DFT results

- LuGa2AlO6 (space group Cm), (001) in-plane biaxial strain of +3%: HSE06@PBE computed smallest direct gap 4.098 eV